We ran r²SCAN on ordered Mg0.25Cd0.25Zn0.5S [#111] and found that its volume is 21.7 Å³/atom.
When LuSi2TaO8 [#82] is calculated with r²SCAN (remark: without LO-TO splitting), the top optical phonon is 889 cm-1.
When Ta5V [#65] (under biaxial strain of +0.75% in the (010) plane) is calculated with SevenNet-l3i5 (machine-learned potential), the energy relative to the unstrained cell is 0.818 meV/atom and the mean in-plane stress, positive in tension is 1.014 GPa.
We ran GGA-PBEsol on Cd2Mg4S5O [Cm] and found that its hole mass (harmonic mean over directions) is 0.510 m_e, its shear modulus (Hill average) is 18.46 GPa, its Young's modulus (Hill average) is 50.35 GPa, its highest zone-centre vibration of the computed cell is 481.9 cm⁻¹, its energy of mixing from CdMg2O3 and CdMg2S3 in the P3m1 structure is 33.82 meV/atom and its Poisson's ratio (Hill average) is 0.364.